Simulation summary

r²SCAN+rVV10 run on Ge5N4Sr7 (space group P21/m) finished: ratio of the highest to the middle plasma frequency = 8.2